Calculated properties

Crystal  Space group  Case  Method  Vacuum work function [eV]
Nb3WMo2  Imma  (001) surface, 13.6 Å film  r2SCAN+SOC  4.6
nickel monosilicide (NiSi)  -  thin film exposing the (001) face, thickness of about 8 Å, with substitution of the outermost Ni by Pt  r²SCAN  4.8